Calculated properties

Task: estimate the RPBE ΔSCF on r²SCAN+rVV10 geometries result for a surface Mo atom (bonded to O and 10 Mo, and to N of the adsorbate; 1.0 Å below the adsorbate-free surface's top heavy atom) beside intact adsorbed HNMe2 on Mo(110), with half a layer of O in threefold hollows (2×1) (coverage 0.89 per nm²) (remark: its lab check passed, but had no case like this).
Answer: Fermi-referenced Mo 3d5/2 XPS binding energy calibrated to a single measured peak 228.12 eV and Mo 3d5/2 chemical shift referenced to the substrate's own Mo 3d5/2 line 0.22 eV

Task: estimate the HSE06 (relaxed in HSE06) result for F on O's site in amorphous InGaZnO4 of low density (4.75 g/cm³) (at an O site originally bonded to Ga at 1.83 Å, Zn at 2.00 Å, In at 2.06 Å, Fermi level at the conduction band minimum, against ½F2 and ½O2) (remark: a learned potential made the glass; not checked against measurements; one site in one model).
Answer: E$_{f}$ (q = +1) -0.19 eV

Q: What does ωB97M-V/C-PCM//B3LYP-D4 give for hydrolysis of the Si–Ge bond in the SiGe cluster model SiH(GeH$_{3}$)F-GeH$_{3}$ by H2O in aqueous solution (3 additional explicit water molecules, pure water, associative mechanism) (remark: this method missed its lab check; ωB97M-V's barriers for Ge and SiGe are far above those from measured etch rates)?
A: The overall free-energy barrier ΔG‡ (25 °C, largest climb from the reactants or any earlier minimum) is 87.0 kJ mol⁻¹ and the log10 of the Eyring rate constant per bond (s⁻¹) in pure water at 25 °C is -2.4.

Task: estimate the HSE06 on r²SCAN+rVV10 geometries result for wurtzite GaN with Mg on 8.33% of the cation sites and Si on 8.33% of the cation sites ((0001) film at -2% biaxial strain, one quasi-random Ga40Mg4Si4N48 cell) (remark: this method missed its lab check).
Answer: theoretical bandgap energy (counting any defect levels) 3.22 eV

Task: estimate the LC-ωPBE-D3(BJ)/SMD//B3LYP-D4 with no outer waters result for the aqueous conversion of [In(HO2)(OH)(H2O)4]⁺ (octahedral, singlet, ligand bound by 1 O, protonated at O) to [In(HO2)(OH)(H2O)3]⁺ (trigonal bipyramidal, singlet, ligand bound by 1 O, protonated at O) (balanced by liquid water; ligand, in any protonation state: peroxide) (remark: not checked against measurements).
Answer: standard Gibbs energy change (ΔG°, 25 °C) 11.6 kJ mol⁻¹

Task: estimate the GGA-PBEsol result for polar orthorhombic ZrO$_{2}$ (space group Pca2_1) with 12.5% of the cations replaced by Y and 6.25% of the anions replaced by F (0 GPa, one Zr$_{28}$Y$_{4}$O$_{60}$F$_{4}$ quasirandom supercell, spatially uniform +P to −P switching, cross-plane oxygen motion through Pbcm) (remark: the same calculation in r2SCAN+rVV10 missed its lab check; real films switch at far lower fields).
Answer: E$_{c}$,int from the path's maximum slope, forward direction 14.4 MV/cm and intrinsic coercive field for backward switching, from the steepest slope of the energy path 14.5 MV/cm

Q: What does r²SCAN+rVV10//rev-vdW-DF2 give for the surface reaction CH$_{2}$C(O)O_ads → CH$_{2}$CO_ads + O_ads on single-crystal Cu(111) (remark: not checked against measurements)?
A: The reaction energy E$_{rxn}$, non-interacting separate adsorbates is 1.24 eV.

Q: What does r²SCAN give for an O atom (bonded to 3 In; 3.03 Å from the defect) at an O vacancy (charge +2; the missing O was bonded to 3 In; nearest metals In at 2.4 Å, In at 2.6 Å, In at 2.8 Å, In at 3.8 Å and In at 3.9 Å) in amorphous In2O3 (remark: not checked against measurements; a learned potential made the glass; without the cell's charged background, about 0.2 eV higher per unit of positive charge; with the core hole its sign may differ)?
A: The O 1s binding energy shift in the initial-state approximation, relative to the O mean in the pristine film is 0.26 eV and the initial-state chemical shift of the O 1s XPS binding energy from the same atom's defect-free value is 0.27 eV.

Q: What does r²SCAN-D4//PBE0-D3(BJ) give for the gas-phase reaction TaI3 → TaI2 + I (remark: a ground state's spin is unsure)?
A: The BDE_298 is 321.3 kJ mol⁻¹.

Task: estimate the ωB97M-V/SMD//B3LYP-D4 result for the Si-H oxidation step for SiGe in aqueous PAA (peracetic acid) modeled with the SiH$_{2}$(GeH$_{3}$)-H cluster (3 additional explicit water molecules, 1 M etchant, stepwise oxidation) (remark: this method missed its lab check).
Answer: electronic energy of the reactant complex relative to the isolated reactants -27.4 kJ mol⁻¹, electronic energy of the first transition state (Si–O bond formation with 2 hydrogen transfers) with respect to the isolated reactants 48.1 kJ mol⁻¹, electronic energy change on forming the intermediate adduct from the isolated reactants 46.4 kJ mol⁻¹, electronic energy of the second transition state relative to the separated reactants (H-O forms, Si-H breaks, O-O breaks and H transfer) 93.2 kJ/mol and electronic energy change from the isolated reactants to the product complex -455.9 kJ mol⁻¹

Q: What does r²SCAN ΔSCF give for an O atom (neighbours In at 2.06 Å (which has 5 O), In at 2.13 Å (5 O), In at 2.21 Å (5 O), In at 2.45 Å (5 O); 2.4 Å from the defect) at an O vacancy (charge +2; the missing O was bonded to 2 In and 2 Ga; nearest metals Ga at 2.2 Å, In at 2.3 Å, In at 2.5 Å, Ga at 2.8 Å and Zn at 3.3 Å) in amorphous In-Ga-Zn-O (In:Ga:Zn = 4:1:1) (remark: not checked against measurements; a learned potential made the glass; includes a lasting rearrangement of the glass; without the cell's charged background, about 0.2 eV higher per unit of positive charge)?
A: The O 1s core-level binding energy shift relative to the O average in the defect-free film is 0.41 eV.

Q: What does HSE06 on r²SCAN geometries give for an O atom (bonded to 3 Ga; 3.43 Å from the defect) at an O vacancy holding two H (charge 0; as two H on metals; the missing O was bonded to 1 In and 3 Ga; nearest metals Ga at 2.1 Å, Ga at 2.1 Å, In at 2.3 Å, Ga at 2.8 Å and In at 3.5 Å) in amorphous In-Ga-O with In:Ga = 1:5 (remark: such values missed their lab check; a learned potential made the glass)?
A: The ¹⁷O NMR quadrupolar coupling parameter C_Q is 4.59 MHz.